Calculated properties

HSE06 gives fluorine incorporated in place of oxygen in an amorphous oxide of In, Ga and Zn in the atomic ratio 4:1:1 (at an O site originally bonded to In at 2.12 Å, In at 2.15 Å, In at 2.17 Å, In at 2.20 Å) (remark: a learned potential made the glass; not checked against measurements; one site in one model) a Fermi level, counted upwards from the conduction band minimum, at which the ion takes two electrons and parts into a neutral O vacancy and a distant ion (charge +1) of 0.94 eV.
RPBE on rescaled rev-vdW-DF2 geometries gives Ge substituting for one Ti atom 1.3 Å beneath the Si-terminated (021) surface of C49-TiSi2 (axes a < c < b, Ge relaxes off the site) (remark: the same calculation in rev-vdW-DF2 missed its lab check on pure metals; the real surface would probably be partly covered by its own adatoms; a host atom moved far off its site) a substitution energy (Ge taken from solid Ge, Ti returned to solid Ti) of 2.51 eV.
rev-vdW-DF2 predicts that the reaction CHC(O)CCHCO* → CHC(O)CCHC* + O* on Ir(100) (remark: this method missed its lab check) has an activation barrier from the adsorbed reactant of 1.09 eV.
HSE06-D3(BJ)//r²SCAN+rVV10 predicts that the etch step (*AsH)(*F)GaF2 → the surface without it + GaF3(g) (GaF3 leaving; once the site has reacted with 3 HF) on clean GaAs(110) (1.35 nm² cell) (remark: not checked against measurements; it's only for a move to another site; the saddle may be that of another motion) has an activation barrier of 0.54 eV, a reverse barrier (from the adsorbed products) of 0.50 eV and an overall barrier (largest rise from any state to a later one, desorption included) of 1.92 eV.